First-principles data

Q: What does HSE06 ΔSCF on r2SCAN+rVV10 geometries give for an O atom (in a molecule with no bond to the surface; bonded to C and Si; accepting an H bond from O) of intact adsorbed SiMe3(OMe) on amorphous SiO2 with 4.1 OH per nm² (coverage 0.69 per nm²) (remark: its lab check passed, but had no case like this; one small patch, and a learned potential made the glass; the surface is metastable, as it has a lower form)?
A: The O 1s core-level binding energy (CLBE, from the surface's pre-adsorption vacuum level, aligned to one measured peak) is 537.65 eV and the XPS chemical shift of O 1s from the substrate component is -0.52 eV.

Task: estimate the RPBE ΔSCF on r2SCAN+rVV10 geometries result for a surface O atom (bonded to 3 Mo, and to Si of the adsorbate; 0.3 Å above the adsorbate-free surface's top heavy atom) beside reacted SiF4 (split into F3Si (on O) and F (on Mo)) on Mo(110) slab with a p(2×1) array of O adatoms in threefold-coordinated hollows (½ monolayer) (coverage 0.89 per nm²) (remark: its lab check passed, but had no case like this; other products may be lower).
Answer: O 1s core-level binding energy relative to EF (calibrated against one experimental peak) 531.99 eV

Q: What does PBEsol ΔSCF on r2SCAN+rVV10 geometries give for a surface O atom (bonded to 2 H and Hf; donating an H bond to O; 0.4 Å above the adsorbate-free surface's top heavy atom) beside reacted acetic acid (split into C2H3O2 (on Hf) and H (on O)) on (1̄11)-oriented monoclinic HfO₂ after surface hydroxylation (2.3 × 10¹⁴ terminal and 2.3 × 10¹⁴ bridging OH groups/cm²) (coverage 0.76 per nm²) (remark: its lab check passed, but had no case like this; other products may be lower)?
A: The O 1s core-level binding energy (CLBE, from the surface's pre-adsorption vacuum level, aligned to one measured peak) is 538.37 eV and the XPS chemical shift of O 1s from the substrate component is 3.02 eV.

Task: estimate the HSE06 ΔSCF on r2SCAN+rVV10 geometries result for a surface O atom (bonded to Zn, and to Mo of the adsorbate; 0.2 Å below the adsorbate-free surface's top heavy atom) beside intact adsorbed MoF6 on amorphous InGaZnO4 with 6.9 OH per nm² (coverage 0.86 per nm²) (remark: its lab check passed, but had no case like this; one small patch, and a learned potential made the glass; the surface is metastable, as it has a lower form; at best metastable, as a reacted form is lower; a bond of the surface opens; less sure, as electrons probably drifted into a level that the hole pulls down).
Answer: O 1s core-level binding energy (CLBE, from the surface's pre-adsorption vacuum level, aligned to one measured peak) 536.53 eV and XPS chemical shift of O 1s from the substrate component 1.99 eV